Calculated properties

With r2SCAN+rVV10, we obtain for the (010) face of α-lead dioxide in No. 60 (11.9 Å film) a specific surface energy of 1.26 J m⁻².